When ordered Ga0.5Al0.5As0.75Sb0.25 (Cmm2) is calculated with MACE-MPA-0 (machine-learned potential) (remark: without LO-TO splitting), the ω_max(Γ) is 318 cm-1.

We ran r2SCAN+D3(BJ) on Bi2Te5 (C2/m) (remark: without LO-TO splitting) and found that its ω_max(Γ) is 152 cm-1.

When AlSc2Zn (P4/mmm) is calculated with PET-OMAD-S (machine-learned potential) (remark: without LO-TO splitting), the ω_max(Γ) is 277 cm-1.

When PbS3TeZn3 (P3m1) is calculated with r2SCAN meta-GGA (remark: without LO-TO splitting), the ω_max(Γ) is 326 cm-1.

When ordered Ga0.4Al0.6P0.8As0.2 (Imm2) is calculated with PET-OMAD-S (machine-learned potential) (remark: without LO-TO splitting), the ω_max(Γ) is 453 cm-1.

When MoNbS3Se (P3m1) is calculated with r2SCAN+D3(BJ) (remark: without LO-TO splitting), the ω_max(Γ) is 427 cm-1.

We ran Stillinger-Weber (force field) on ordered Cd0.8Zn0.2Se0.2Te0.8 (R3m) (remark: without LO-TO splitting) and found that its ω_max(Γ) is 264 cm-1.

We ran DFT (PBEsol) on O4SiSr2 (Fddd) (remark: without LO-TO splitting) and found that its ω_max(Γ) is 881 cm-1.

When GeNi2Sc2 (Immm) is calculated with HSE03 (remark: without LO-TO splitting), the ω_max(Γ) is 270 cm-1.

When HfNb5 (C2/m) (on the lattice of TiNb5) is calculated with DFT (PBEsol) (remark: without LO-TO splitting), the ω_max(Γ) is 205 cm-1.

We ran DFT (PBEsol) on Zn6Se5Te (P3m1) (remark: without LO-TO splitting) and found that its ω_max(Γ) is 241 cm-1.

When Na2Se (Fdd2) is calculated with DFT (PBEsol) (remark: without LO-TO splitting), the ω_max(Γ) is 215 cm-1.

We ran r2SCAN meta-GGA on BaN2Se2Sr4 (C2/m) (on the lattice of BaSr4N2S2) (remark: without LO-TO splitting) and found that its ω_max(Γ) is 390 cm-1.

We ran PET-OMAD-S (machine-learned potential) on Al2PdSe4 (P-42m) (remark: without LO-TO splitting) and found that its ω_max(Γ) is 386 cm-1.

When AgCa2GaTe4 (I-42m) is calculated with r2SCAN meta-GGA (remark: without LO-TO splitting), the ω_max(Γ) is 208 cm-1.

When Zr5W (C2/m) is calculated with r2SCAN meta-GGA (remark: without LO-TO splitting), the ω_max(Γ) is 198 cm-1.